First-principles data

With DFT (r2SCAN), we obtain for an O atom (bonded to 2 Ga and 1 Zn; 3.00 Å from the defect) at interstitial H (charge -1; as H on metal; nearest metals Ga at 1.7 Å, Zn at 1.7 Å, Zn at 2.8 Å, Ga at 3.1 Å and Zn at 3.2 Å) in am-InGaZnO₄ (remark: not checked against measurements; a learned potential made the glass; usually not the lowest form at this charge; without the cell's charged background, about 0.2 eV higher per unit of positive charge; with the core hole its sign may differ) an initial-state O 1s binding-energy shift (relative to its element's mean in the defect-free film) of 0.25 eV and an initial-state O 1s binding-energy shift (relative to the same atom without the defect) of -0.34 eV.